DFT results

| Crystal | Method | Remark | log10 of the forward rate constant in s⁻¹ at 200 °C | log10 of the forward rate constant in s⁻¹ at 300 °C | log10 of the forward rate constant in s⁻¹ at 400 °C | lg(k_rev/s⁻¹) at 300 °C, site-normalised, unit coverages | log10 of the reactive sticking coefficient at 300 °C |
|---|---|---|---|---|---|---|---|
| *HN(CH3)2 → *N(CH3)2 + *H over Mo(110) | harmonic transition-state theory on optB88-vdW//rev-vdW-DF2 | the same calculation in rev-vdW-DF2 missed its lab check on barriers | 5.3 | 6.6 | 7.6 | -0.8 | 0.0 |